With SOGGA, we obtain for the (110) surface of Mn2Fe (C2/m) (11.7 Å film) (remark: doubtful) a density of states within about 0.2 eV of the Fermi level of 1.180 states/eV per atom, a spin polarisation near the Fermi level of 2.29 % and a largest spin moment on one atom of 3.167 μB.
With PET-OMAD-S (machine-learned potential), we obtain for a (110)-oriented surface of RhZn (#221) (14.7 Å film) a surface energy of 1.86 J/m².